| Crystal | System | Method | Remark | Isotropic ⁷⁵As hyperfine coupling a [MHz] | Axial ⁷⁵As hyperfine coupling b (A∥ = a + 2b) [MHz] |
|---|---|---|---|---|---|
| cubic GaAs | vacancy–As defect pair (V(Ga)–As(Ga)), charge 0, spin 1/2, about C1 symmetry, nucleus: As with 3 Ga at 2.43 to 2.46 Å, with the most spin | PBEsol on HSE06 geometries | probably depends on the cell's size; the isotropic part lacks core polarization; in a test radical the isotropic part was over 25% off the all-electron value | 255 | 99.5 |